- TaW30N48 (P-31m): DFT-r2SCAN energy of formation -0.5 eV/atom
- CaLaPTe (R3m): HSE06+D3 calculated least direct gap 1.94 eV, density 4.94 g/cm³, energy above competing phases 60 meV/atom
- LuZnAsO (P4/nmm), (102) face: DFT-r2SCAN surface energy 0.8 J/m2
- Li2CdGeO4 (P21): HSEsol energy of formation -1.8 eV/atom
- PbHf(BO3)2 (R-3), F substitutional on O: the study of a defect in HSE06 (on r2SCAN's structures) dopant donor level below the conduction-band bottom, by HSE06 1.37 eV, defect's acceptor level by HSE06, above the valence-band top 4.23 eV, defect's deepest level by HSE06, from the nearer band edge 1.37 eV
- Rh2InAl (P4/mmm): r2SCAN+rVV10 shear modulus 86 GPa, Young's modulus 226 GPa
- B2SeS (P2/m): DFT-HSE06 calculated band gap 3.8 eV
- Sc2Ge2Te5 (P-3m1): DFT-r2SCAN bulk modulus 27 GPa